First-principles data

Calculations on monoclinic ZnIn₂GeN₄ (space group Pc) (temperature: 300, grain: 20) with r2SCAN+rVV10 yield a maximum directional lattice thermal conductivity at 300 K from the Boltzmann transport equation with r2SCAN of 40.92 W/(m K), a Tr(κL)/3 of the isotopically pure material at 300 K (BTE, r2SCAN functional) of 38.02 W/(m K), a τ_4ph⁻¹/τ_tot⁻¹ for heat-carrying modes (r2SCAN-BTE, T = 300 K) of 4.0 %, a phonon mean-free-path at a normalised accumulated thermal conductivity of 0.5 at 300 K (Peierls–Boltzmann equation, r²SCAN) of 298.7 nm, a phononic thermal conductivity κph parallel to the crystallographic a axis at 300 K from the BTE at the r2SCAN level of 36.59 W/(m K) and a BTE-calculated b-direction phonon thermal conductivity κph at 300 K in r2SCAN of 32.05 W/(m K).